Calculated properties

According to r2SCAN+rVV10, the reaction Hf(NMe2)4 → C8H23HfN4* + H* (by C-H scission; Hf(NMe2)4 = tetrakis(dimethylamido)hafnium) at a full inhibitor layer of (diethylamino)trimethylsilane (bound by SiMe3(NEt2) → SiC7H18N* + ½ H2; 2.0 per nm²), less one molecule per cell, on bare W(110) (1.48 nm² cell) (remark: an unconfirmed saddle) has a partial charge of the reacting W atom at the transition state from Bader analysis of 0.20 e, a partial charge of the reacting C atom at the transition state from Bader analysis of 0.10 e and a partial charge of the reacting H atom at the transition state from Bader analysis of -0.17 e.
At the r2SCAN+rVV10 level, the reaction AcOH → OAc* + H* (by O-H scission; AcOH = acetic acid) on amorphous WO3 with 4.1 OH per nm² (a model of tungsten's native oxide) (1.46 nm² cell) (remark: an unconfirmed saddle; one patch of a glass that a learned potential made) shows a partial charge of the reacting W atom at the transition state from Bader analysis of 3.12 e and a partial charge of the reacting H atom at the transition state from Bader analysis of 0.63 e.